SevenNet-0 (machine-learned potential) predicts that LiBiZr2O6 (space group R3) has a C44 of 38.91 GPa, a Hill-averaged Poisson ratio of 0.286, a polycrystalline longitudinal sound velocity of 4.913 km s⁻¹, a polycrystalline transverse sound velocity of 2.691 km s⁻¹ and a θ$_{D}$ from the mean sound velocity of 373.7 K.